r2SCAN with spin–orbit coupling predicts that trigonal BiPdSbO₆ in P3̄1c (remark: The undoped crystal's own electrons and holes change the coefficient by 10 μV/K or more up to 10¹⁸ per cm³ at 900 K, and the second set's often at heavier doping and lower temperature too. Those values hang on the gap, and on giving electrons and holes the same relaxation time. r2SCAN usually makes a gap too narrow. HSE06 gives these bands a gap of 2.10 eV) has an intrinsic Seebeck coefficient at 900 K of -80 μV K⁻¹.
r2SCAN with spin–orbit coupling predicts that tetragonal Pt₄SeS₃ in P4̄m2 (remark: The undoped crystal's own electrons and holes change the coefficient by 10 μV/K or more up to 10¹⁸ per cm³ at 600 K and up to 10¹⁹ at 900 K, and the second set's often at heavier doping and lower temperature too. Those values hang on the gap, and on giving electrons and holes the same relaxation time. r2SCAN usually makes a gap too narrow. HSE06 gives these bands a gap of 1.44 eV) has an intrinsic Seebeck coefficient at 300 K of 214 μV K⁻¹, an intrinsic Seebeck coefficient at 600 K of 61 μV K⁻¹ and an intrinsic Seebeck coefficient at 900 K of 13 μV K⁻¹.
r2SCAN with spin–orbit coupling gives PdSb2S4 in P21/c (remark: The undoped crystal's own electrons and holes change the coefficient by 10 μV/K or more up to 10¹⁹ per cm³ at 900 K, and the second set's often at heavier doping and lower temperature too. Those values hang on the gap, and on giving electrons and holes the same relaxation time. r2SCAN usually makes a gap too narrow. HSE06 gives these bands a gap of 1.40 eV) a S (undoped, highest-σ direction, 600 K) of 345 μV K⁻¹, a S (undoped, highest-σ direction, 900 K) of 202 μV K⁻¹, a thermopower S at 600 K (undoped, direction of second-highest electrical conductivity) of 174 μV K⁻¹, a thermopower S at 900 K (undoped, direction of second-highest electrical conductivity) of 169 μV K⁻¹, an intrinsic thermopower along the third most conductive direction at 600 K of -316 μV K⁻¹ and an intrinsic thermopower along the third most conductive direction at 900 K of -233 μV K⁻¹.
r2SCAN with spin–orbit coupling predicts that zinc-blende InP in F-43m has an intrinsic Seebeck coefficient at 600 K of -606 μV K⁻¹ and an intrinsic Seebeck coefficient at 900 K of -365 μV K⁻¹.